First-principles data

| compound | space group | method | mean interband ε2 from 800 to 2500 nm |
|---|---|---|---|
| CaIrAlSi2 | I-4m2 | r2SCAN | 22 |
| Hf2FeAl | P4/mmm | r2SCAN | 31 |
| CrNi$_5$ | No. 189 | r2SCAN | 69 |
| Ag$_{12}$GaAl$_3$ | No. 123 | r2SCAN | 18 |